orthorhombic Ta3W2B (space group Cmcm, No. 63)
functional: DFT (r2SCAN)
modulus of elasticity in shear: 107 GPa
Young's modulus: 282 GPa

orthorhombic Cs3RbHf2O6 (space group Ama2, No. 40), temperature: 300
functional: hybrid DFT (HSE06)
maximum directional lattice thermal conductivity κ_lat at T = 300 K (BTE with HSE06 force constants): 1.51 W/mK
direction-averaged LTC in the isotopically pure limit at 300 K (phonon BTE at the HSE06 level): 0.89 W/mK
τ_4ph⁻¹/τ_tot⁻¹ for heat-carrying phonons at T = 300 K (HSE06, Boltzmann equation): 25.0 %
MFP below which phonons contribute 50% of κ_lat at 300 K (HSE06, BTE): 1.9 nm
κ_L along a at 300 K (HSE06, BTE): 1.51 W/mK
bb component of the lattice thermal conductivity tensor at 300 K (BTE with HSE06 force constants): 0.50 W/mK

Li2Ca11Si4S14 (space group P-3m1)
functional: r2SCAN+rVV10 with independent particles and HSE06's gap, at long wavelengths
long-wavelength birefringence in the independent-particle approximation: 0.024
zero-frequency IPA refractive index n(0): 2.30

rhombohedral CrGe5Te6Se (space group R3m, No. 160), double counting: fixed, bands: r2scan, kelvin: 600
functional: r2SCAN+DMFT at 600 K with a fixed double counting, paramagnetic, with an assumed rate for phonons
remark: with mostly assumed scattering
dc resistivity ρ at T = 600 K (DMFT): 153 μΩ-cm
S (DMFT, 600 K): 16 uV/K

monoclinic calcium monoaluminate (space group P21, No. 4)
functional: hybrid DFT (HSE06)
calculated minimum direct energy gap: 6.12 eV

tetragonal ZnAl2SnSb4 (space group I-4, No. 82)
functional: hybrid DFT (HSE06)
calculated band gap: 0.82 eV

orthorhombic Re2CoGaGe4 (space group Pnn2, No. 34)
functional: DFT (PBEsol)
average volume per atom: 14.6 Å³ per atom

TaFe2Ru9Ga2Al4 (space group P-1), (010) surface
functional: DFT (r2SCAN)
surface energy γ: 2.68 J/m2

monoclinic Mg2Ge5N8 (space group P21/m, No. 11)
functional: DFT (r2SCAN)
modulus of elasticity in shear: 84 GPa
Young's modulus: 212 GPa

ilmenite sodium niobium oxide
functional: DFT (r2SCAN)
ion-clamped dielectric constant: 3.75
min. optical phonon freq. (Γ point): 166 cm-1
max. Gamma-point phonon frequency (incl. LO/TO splitting): 812 cm-1
mean polar phonon frequency: 278 cm-1

monoclinic HgPt3S4 (space group P21/c, No. 14), carriers: electrons
functional: HSE06 with spin-orbit coupling where it matters, at 300 K
electron density-of-states effective mass (HSE06): 1.59 m0

CaZr2N3 (space group C2/m)
functional: r2SCAN, for the best-conducting or the mean polarisation
lowest plasmon energy for the most conductive or the average polarisation: 1.91 eV